Computed values

Within HSE06 + spin-orbit coupling, the junction between GaAsSb (Sb fraction 0.875) and InP (substrate: InP(001)) is found to have a conduction band offset (InP relative to GaAs₀.₁₂₅Sb₀.₈₇₅) of -0.453 eV, a valence band offset (GaAs₀.₁₂₅Sb₀.₈₇₅ relative to InP) of 1.178 eV, a calculated band gap Eg of GaAs₀.₁₂₅Sb₀.₈₇₅ of 0.659 eV and a calculated band gap Eg of InP of 1.384 eV.